Within HSE06, Cr_Zr in ordered Hf0.5Zr0.5O2 (space group Cmmm, no. 65) (remark: this method missed its lab check) is found to have a minimum stable charge state of -2 e.